compound	case	method	remark	result
a single Pt adatom on Ir(111)	-	RPBE	the same calculation in r2SCAN+rVV10 missed its lab check on metal adatoms	adsorption energy relative to the free atom (negative = bound) -4.222 eV
aqueous conversion of [Ti(C6H5O7)(OH)(H2O)2] (distorted octahedral, singlet, ligand bound by 1 alcohol O and 2 carboxyl O, protonated at carboxyl O) to [Ti(C6H6O7)(OH)2(H2O)] (octahedral, singlet, ligand bound by 1 alcohol O and 2 carboxyl O, protonated at carboxyl O ×2)	balanced by liquid water; ligand, in any protonation state: citrate	ωB97M-V/SMD//B3LYP-D4 with no outer waters	not checked against measurements	ΔG° at 25 °C 9.0 kJ mol⁻¹